First-principles data

At the rev-vdW-DF2 level, MoOCl* dissociation to MoO* + Cl* at the (110) surface of molybdenum shows a breaking Mo-Cl bond distance at the TS of 4.13 Å, an imaginary frequency of the transition state (magnitude, rigid slab) of 69 cm^-1, a total net Bader charge of the adsorbed species in the TS geometry of -1.47 e and a ZPVE correction to the forward barrier height of -0.01 eV. At the rev-vdW-DF2 level, the formation of Mo(OH)Cl* and Cl* from Mo(OH)Cl2* on the Mo/N-terminated β-Mo2N(001) slab shows a breaking Mo-Cl bond distance at the TS of 3.32 Å, an imaginary frequency of the transition state (magnitude, rigid slab) of 55 cm^-1, a total net Bader charge of the adsorbed species in the TS geometry of -1.06 e and a ZPVE correction to the forward barrier height of -0.01 eV. At the rev-vdW-DF2 level, the reaction MoCl5* + H* → MoCl4* + HCl* on Si-terminated tetragonal MoSi2(112) precovered with 7.3 H per nm² (1.24 nm² cell) (remark: the surface itself rearranges; the layer rearranges into a higher form than its reference, and a lower one may exist; the barrier may be too low, as DFT didn't follow the whole path; DFT didn't follow the whole path) shows a breaking Mo-Cl bond distance at the TS of 3.30 Å, a Cl···H distance in the TS geometry (bond making) of 1.32 Å, an imaginary frequency of the transition state (magnitude, rigid slab) of 57 cm^-1, a total net Bader charge of the adsorbed species in the TS geometry of -1.42 e and a ZPVE correction to the forward barrier height of -0.03 eV.